DFT results

compound; symmetry; system; functional; remark; result
VO₃; No. 12; -; rev-vdW-DF2; "not checked against measurements; has imaginary modes; open d shells are described poorly without a U"; ΔE_f -2.1 eV per atom
the gas-phase ion-pair formation e⁻ + WF5(OtBu) → WF5⁻ + OtBu⁺ (rearranged) + e⁻; -; -; r2SCAN-D4//ωB97X-D3(BJ); not checked against measurements; 0 K thermochemical threshold energy 8.09 eV
w-BN with a 180° domain wall on (213̄0); -; an IDB* with a kink every 2½ cells, whose step moves those kinks, at +2% biaxial strain across the polar axis; r2SCAN+rVV10; this method missed its lab check; excess length normal to the domain wall 3 pm
amorphous In-Ga-Zn oxide (In:Ga:Zn = 1:1:2); -; "Zn atom (bonded to 4 O; 3.80 Å from the defect) at an O vacancy (charge 0; the missing O was bonded to 1 In and 3 Zn; nearest metals In at 1.6 Å, Zn at 1.8 Å, Zn at 2.3 Å, Zn at 2.4 Å and Ga at 3.6 Å)"; HSE06 on r2SCAN geometries; "such values missed their lab check; a learned potential made the glass"; zinc-67 quadrupolar coupling C_Q 27.4 MHz